First-principles data

| crystal | system | theory | remark | result |
|---|---|---|---|---|
| ZrCp(NMe2)3 adsorbed on α-cristobalite SiO2(101) with 2.4 OSiMe3 and 2.4 OH per nm² | coverage 0.61 per nm², intact | RPBE-D3//r2SCAN+rVV10 | not checked against measurements; distant slab atoms move, so it may depend on the cell's size; one of several forms of this termination | adsorption energy (negative if bound) -0.73 eV |
| Mo(NMe2)4 adsorbed on hydroxylated anatase TiO2(001), with 4.7 terminal OH per nm² | coverage 0.78 per nm², intact | rev-vdW-DF2//r2SCAN+rVV10 | not checked against measurements; the gap nearly closes, so it's sensitive to the cell and method; the real surface's reconstruction is left out | adsorption energy (negative if bound) -0.87 eV |
| SiH3(NEt2) adsorbed on Si(100)-(2×1), with one OH and one H on each dimer, and every OH on the same side of the row | coverage 0.85 per nm², intact | HSE06-D3//r2SCAN+rVV10 | not checked against measurements | adsorption energy (negative if bound) -0.70 eV |
| GeH<sub>4</sub> over a complete fcc-hollow H adlayer on Ru(0001) | coverage 0.99 per nm², intact | rev-vdW-DF2 | not checked against measurements | adsorption energy (negative if bound) -0.20 eV |
| bis(N,N'-diisopropylacetamidinato)iron adsorbed on hydroxylated α-Al2O3(0001), with 15.3 bridging OH per nm² | coverage 0.73 per nm², intact | r2SCAN+rVV10 | not checked against measurements | adsorption energy (negative if bound) -1.25 eV |
| WCl<sub>5</sub> on β-Si<sub>3</sub>N<sub>4</sub>(0001) (6.0 F/nm², 6.0 NH/nm²) | coverage 0.67 per nm², intact | rev-vdW-DF2//r2SCAN+rVV10 | not checked against measurements | adsorption energy (negative if bound) -0.47 eV |
| CH<sub>2</sub>NH adsorbed on the Ir(111) surface | - | r2SCAN+rVV10//rev-vdW-DF2 | the same calculation in rev-vdW-DF2 missed its lab check | adsorption energy (negative if bound) -2.17 eV; formation energy (against CH4(g), NH3(g) and H2(g)) 0.51 eV |
| Al(N(CH3)2)2(CH3) adsorbed on Al-terminated Al3Ti(110) | - | r2SCAN+rVV10//rev-vdW-DF2 | the same calculation in rev-vdW-DF2 missed its lab check | adsorption energy (negative if bound) -2.80 eV; formation energy (against Al(s), CH4(g), NH3(g) and H2(g)) 1.67 eV |
| benzotriazole adsorbed on TiN(111), with a full layer of NH in the places of the next N | coverage 1.08 per nm², intact | r2SCAN+rVV10 | not checked against measurements; an idealized termination | adsorption energy (negative if bound) -0.68 eV |
| CF<sub>2</sub> adsorbed on aminated monoclinic HfO<sub>2</sub>(001), with 3.8 bridging NH<sub>2</sub> and 3.8 bridging OH per nm² | coverage 0.95 per nm², intact | ωB97M-V//r2SCAN+rVV10 | not checked against measurements; the surface is metastable, as it has a lower form; at best metastable, as a reacted form is lower in r2SCAN+rVV10; a bond of the surface opens | adsorption energy (negative if bound) -1.32 eV |
| CH3 adsorbed on Mo(110) precovered with 12.5 C per nm² | 1.12 nm² cell | rev-vdW-DF2 | this method missed its lab check on clean surfaces; the surface itself rearranges; the layer rearranges into a lower form than its reference; an adsorbed state may be short-lived; may include a further rebuilding of the surface | adsorption energy (negative if bound) -2.81 eV; change in adsorption energy from the clean surface (positive if weaker) -0.13 eV |
| atomic F adsorbed on bare Si0.5Ge0.5(100), with buckled dimers (p(2×2)) | coverage 0.82 per nm² | ωB97M-V//r2SCAN+rVV10 | the same calculation in r2SCAN+rVV10 missed its lab check; one random arrangement of the alloy | adsorption energy (negative if bound) -5.48 eV; adsorption energy (against half a free F2 molecule) -4.67 eV |
| CO adsorbed on Rh(111) precovered with 3.0 Cl per nm² | 1.01 nm² cell | RPBE//rev-vdW-DF2 | the same calculation in rev-vdW-DF2 missed its lab check on clean surfaces | adsorption energy (negative if bound) -1.55 eV; change in adsorption energy from the clean surface (positive if weaker) 0.04 eV |
| cyclo[CH<sub>2</sub>CH<sub>2</sub>CH<sub>2</sub>CHCH](ads) on W(110) | - | RPBE//rev-vdW-DF2 | the same calculation in rev-vdW-DF2 missed its lab check | adsorption energy (negative if bound) -0.69 eV; formation energy (against CH4(g) and H2(g)) 4.69 eV |
| (3-dimethylaminopropyl)dimethylindium adsorbed on bare amorphous InGaZnO4 | coverage 0.86 per nm², intact | ωB97M-V//r2SCAN+rVV10 | not checked against measurements; partly dissociated, with a bond stretched by over 18%; one small patch, and a learned potential made the glass; at best metastable, as a reacted form is lower in r2SCAN+rVV10 | adsorption energy (negative if bound) -2.05 eV |